Computed values

* Ti2CuPd5 [I4/mmm, no. 139], -1.2% biaxial strain in the (001) plane: r²SCAN (remark: doubtful: two programs disagree under PBEsol) net magnetization 0.15 μB per atom
* ScRuCo2C [P4/mmm, no. 123], -1% biaxial strain in the (001) plane: PBEsol+SOC net magnetization 0.19 μB per atom
* Fe2Sn3Si [I4mm]: AM05 net magnetization 0.41 μB per atom
* NiY2SiO6 [R-3, no. 148]: TASK net magnetization 0.20 μB per atom
* Co8N [Fm-3m, no. 225], +1.5% shear strain between [001] and [110]: HSE06 (remark: doubtful: the cells may be in different spin or electronic states, so their differences needn't come from the stated change) net magnetization 1.68 μB per atom
* MnRhF6 [R-3, no. 148], on the lattice of CoRhF6: BLYP net magnetization 0.50 μB per atom
* VCuNi [P-6m2], on the lattice of VPtNi: vdW-DF (remark: doubtful) net magnetization 0.00 μB per atom
* EuZnSi [P63/mmc, no. 194]: PBEsol+U net magnetization 2.35 μB per atom